Computed values

In<sub>2</sub>SeS [R3m, rhombohedral], 2D slab, 1-layer by HSE06@PBE => calculated direct gap E<sub>g</sub>,dir 2.533 eV
ullmannite-type NiSbSe, (0 0 1) face, 12.1 Å thick film by r2SCAN meta-GGA (remark: doubtful: it includes the strain energy of another functional's geometry) => E<sub>surf</sub> 0.48 J/m²
TaVC<sub>2</sub> [R-3m, rhombohedral], substitutional Hf on the Ta site (Hf<sub>Ta</sub>), 14.3% Hf doping by DFT (PBE) => average DOS within approximately ±0.4 eV of the Fermi level 0.435 states/eV per atom
KO3Cl, (010) film, about 11 Å thick, with S for the outermost O by PBEsol+D3(BJ) => E<sub>vac</sub> − E<sub>VBM</sub> 6.31 eV
WMo5 [P2/m], (100) surface, 10.9 Å film by DFT (PBEsol) => average nearest-neighbor distance ⟨d<sub>NN</sub>⟩ 2.578 Å, height difference between the highest and lowest nuclei in the film 9.453 Å, minimum atomic pair distance r<sub>min</sub> 2.448 Å
thortveitite-type Cd<sub>2</sub>As<sub>2</sub>O<sub>7</sub> [C2/m, monoclinic], (1 1 0) face, 5.5 Å thick film by DFT (PBE) => E<sub>vac</sub> − E<sub>VBM</sub> 7.30 eV
InScN<sub>2</sub> [R-3m, rhombohedral], (11-20) face, 4.9 Å thick film by DFT (PBE) => E<sub>surf</sub> 2.09 J/m²
Sn<sub>4</sub>GaBa [P3m1, trigonal] by r2SCAN meta-GGA => calculated energy band gap 0.00 eV
Hf2SSe3 [Pm], sheet, 2 layers by r2SCAN+D3(BJ) (remark: doubtful) => E<sub>vac</sub> − E<sub>VBM</sub> 5.94 eV
ZnCdO<sub>2</sub> [Pmm2, orthorhombic], substitutional In on the Cd site (In<sub>Cd</sub>), doped with 10% indium, biaxially strained by +1% in the ordered crystal's own (100) plane by DFT (PBE) => a-axis lattice constant 3.376 Å, lattice constant b 3.458 Å, length of lattice vector c 5.018 Å, average nearest-neighbor distance at the 4-coordinate dopant site 2.115 Å, relative change in volume per atom 0.235 %
Al<sub>3</sub>Cu<sub>2</sub>, (010) slab, around 9 Å thick, {331} surface in the parent cubic setting by RPBE => average DOS within approximately ±0.2 eV of the Fermi level 0.361 states/eV per atom
Sn<sub>3</sub>S<sub>2</sub>Se<sub>4</sub> [C2/m, monoclinic] by r2SCAN meta-GGA (remark: doubtful) => direction-averaged hole mass m<sub>h</sub> (harmonic mean) 0.475 m_0
PdPtGeSi [Pmn2<sub>1</sub>, orthorhombic], (1 0 0) face, 8.9 Å thick film by DFT (PBEsol) => average nearest-neighbor distance ⟨d<sub>NN</sub>⟩ 2.414 Å, height difference between the highest and lowest nuclei in the film 7.271 Å, minimum atomic pair distance r<sub>min</sub> 2.337 Å
MoS2, Re substituting for Mo in a sheet, 1 in 12 by RPBE => workfunction 4.09 eV
GaBAl6N8 [Pm] by DFT (PBEsol) (remark: doubtful: the cell and its end members may not have kept one structure) => ΔH<sub>mix</sub> relative to GaAl<sub>3</sub>N<sub>4</sub> (Pm) and BAl<sub>3</sub>N<sub>4</sub> (Pm) 19.05 meV atom⁻¹
InCu<sub>2</sub>Ag<sub>3</sub> [P-6m2, hexagonal], neutral In monovacancy (V<sub>In</sub>), pure-element reservoirs, 24-atom supercell by DFT (PBE) => formation energy -0.52 eV